Simulation summary

ruthenium monosilicide (Pm-3m, cubic), Os diffusion via vacancies, on the Ru sublattice, in a pair with one Ru vacancy | r2SCAN meta-GGA | Bader charge of Os in the lowest-energy configuration: -1.48 e | magnetic moment of the osmium atom in the minimum-energy configuration: 0 μ_B | defect relaxation volume in the ground state: -5.2 Å³ | shortest Os-Si distance in the lowest-energy state: 2.48 Å | shortest Os-Ru distance in the lowest-energy state: 2.92 Å
niobium(IV) carbide (Fm-3m, cubic), interstitial Os (Os(i)) diffusion | r2SCAN meta-GGA | Bader charge of Os in the lowest-energy configuration: 0.11 e | magnetic moment of the osmium atom in the minimum-energy configuration: 0 μ_B | defect relaxation volume in the ground state: 25.6 Å³ | shortest Os-C distance in the lowest-energy state: 1.97 Å | shortest Os-Nb distance in the lowest-energy state: 2.23 Å
WN (Pm-3m), Os on N's site | r2SCAN meta-GGA | Os Bader charge: 0.43 e | local magnetic moment on Os: 0 μ_B | relaxation volume: 7.2 Å³ | shortest Os-N interatomic distance: 2.10 Å
ruthenium monoaluminide (Pm-3m, cubic), Os-for-Al substitution (Os(Al)) | r2SCAN meta-GGA | Os Bader charge: -0.22 e | local magnetic moment on Os: 0.91 μ_B | relaxation volume: 2.5 Å³ | shortest Os-Ru interatomic distance: 2.59 Å | shortest Os-Al interatomic distance: 3.00 Å